First-principles data

Formula  Space group  Method  Result
CsGaCl4  Pnma  r2SCAN+rVV10  principal component of the electric field gradient at the cesium site -3.75 ×10²¹ V/m²; ηQ(Cs) 0.12; magnitude of e²qQ/h at the Cs site 0.311 MHz; maximum cesium nuclear quadrupole resonance (NQR) frequency 0.066 MHz; principal component of the electric field gradient at the gallium site -0.95 ×10²¹ V/m²; ηQ(Ga) 0.61
SrSnSi  C2/m  r2SCAN meta-GGA  principal component of the electric field gradient at the strontium site -1.70 ×10²¹ V/m²; ηQ(Sr) 0.25; magnitude of e²qQ/h at the Sr site 12.5 MHz; maximum strontium nuclear quadrupole resonance (NQR) frequency 2.08 MHz; principal component of the electric field gradient at the tin site -15.2 ×10²¹ V/m²; ηQ(Sn) 0.08
Ba7CaIr2O12  R32  r2SCAN meta-GGA  principal component of the electric field gradient at the calcium site -5.75 ×10²¹ V/m²; ηQ(Ca) 0.06; magnitude of e²qQ/h at the Ca site 5.67 MHz; maximum calcium nuclear quadrupole resonance (NQR) frequency 1.22 MHz
Ba2Au4Ga3Si  P-4m2  r2SCAN meta-GGA  principal component of the electric field gradient at the barium site 0.91 ×10²¹ V/m²; ηQ(Ba) 0.88; magnitude of e²qQ/h at the Ba site 5.19 MHz; maximum barium nuclear quadrupole resonance (NQR) frequency 2.91 MHz; principal component of the electric field gradient at the silicon site -2.72 ×10²¹ V/m²; ηQ(Si) 0.00
Sc2MnRh5B2  P4/mbm  r2SCAN meta-GGA  principal component of the electric field gradient at the scandium site 1.91 ×10²¹ V/m²; ηQ(Sc) 0.78; magnitude of e²qQ/h at the Sc site 10.2 MHz; maximum scandium nuclear quadrupole resonance (NQR) frequency 2.04 MHz; principal component of the electric field gradient at the manganese site -0.20 ×10²¹ V/m²; ηQ(Mn) 0.00
CaYAu2  P4/mmm  r2SCAN meta-GGA  principal component of the electric field gradient at the calcium site -0.79 ×10²¹ V/m²; ηQ(Ca) 0.00; magnitude of e²qQ/h at the Ca site 0.776 MHz; maximum calcium nuclear quadrupole resonance (NQR) frequency 0.166 MHz; principal component of the electric field gradient at the yttrium site 0.72 ×10²¹ V/m²; ηQ(Y) 0.00
Gd(OH)2Br  P21/m  r2SCAN+rVV10  principal component of the electric field gradient at the gadolinium site 15.8 ×10²¹ V/m²; ηQ(Gd) 0.11; magnitude of e²qQ/h at the Gd site 486 MHz; maximum gadolinium nuclear quadrupole resonance (NQR) frequency 244 MHz; principal component of the electric field gradient at the bromine site 8.47 ×10²¹ V/m²; ηQ(Br) 0.78
Rb3Sr2SbO6  C2/m  r2SCAN meta-GGA  principal component of the electric field gradient at the strontium site 11.2 ×10²¹ V/m²; ηQ(Sr) 0.04; magnitude of e²qQ/h at the Sr site 82.5 MHz; maximum strontium nuclear quadrupole resonance (NQR) frequency 13.7 MHz; principal component of the electric field gradient at the antimony site 1.49 ×10²¹ V/m²; ηQ(Sb) 0.35